First-principles data

We ran r²SCAN on Sc3As2 (R-3) and found that its enthalpy of formation is -1.25 eV/atom.
When La2ScBC3 (P4/mmm) is calculated with r²SCAN, the enthalpy of formation is -0.33 eV/atom.
When B4RuTa5 (No. 83) is calculated with GGA-PBE, the enthalpy of formation is -0.66 eV/atom.
When AsEuPd (No. 194) is calculated with r²SCAN, the enthalpy of formation is -1.16 eV/atom.
When Fe2Mn5S8 (No. 111) is calculated with r²SCAN, the enthalpy of formation is -0.89 eV/atom.
When F15Mg2Nb3 (No. 10) is calculated with r²SCAN, the enthalpy of formation is -3.31 eV/atom.
We ran r²SCAN on Pt2Ta (No. 71) and found that its enthalpy of formation is -0.80 eV/atom.
We ran GGA-PBEsol on B2NdRh6Tl (No. 225) and found that its enthalpy of formation is -0.40 eV/atom.
We ran r²SCAN on Cs3K4Pb8 (No. 166) and found that its enthalpy of formation is -0.32 eV/atom.
We ran r2SCAN+rVV10 on Cs2CuScCl6 (Fm-3m) and found that its enthalpy of formation is -2.13 eV/atom.
We ran r²SCAN on PbSnTe2 (No. 166) and found that its enthalpy of formation is -0.38 eV/atom.
When K3AuSi4 (Pmmn) is calculated with GGA-PBE, the enthalpy of formation is -0.17 eV/atom.
When Ga6Sr5Zn4 (No. 164) is calculated with r²SCAN, the enthalpy of formation is -0.44 eV/atom.
We ran PBE0 on CaB2S4 (I-4) and found that its enthalpy of formation is -0.95 eV/atom.
When BiCaCu (No. 194) (nonmagnetic calculation) is calculated with r2SCAN+rVV10, the enthalpy of formation is -0.57 eV/atom.
When RbNaFe2O4 (Pc) is calculated with r²SCAN, the enthalpy of formation is -1.75 eV/atom.
When C2Co3O10Se2 (No. 12) is calculated with r2SCAN+U, the enthalpy of formation is -1.20 eV/atom.
When MgHg3Se4 (I-42m) is calculated with r2SCAN+rVV10, the enthalpy of formation is -0.52 eV/atom.
When Mg7S10Y2 (No. 2) is calculated with GGA-PBE, the enthalpy of formation is -1.60 eV/atom.
When Co4P2Ta (No. 136) is calculated with r²SCAN, the enthalpy of formation is -0.45 eV/atom.
When Fe3Ge2Sb (No. 191) is calculated with GGA-PBE, the enthalpy of formation is -0.08 eV/atom.
We ran r²SCAN on ThPtGe (P63/mmc) and found that its enthalpy of formation is -1.19 eV/atom.
When ReO3-type CaF6Hf is calculated with r²SCAN, the enthalpy of formation is -4.14 eV/atom.
We ran r²SCAN on O9Re2Sr3 (No. 166) and found that its enthalpy of formation is -2.50 eV/atom.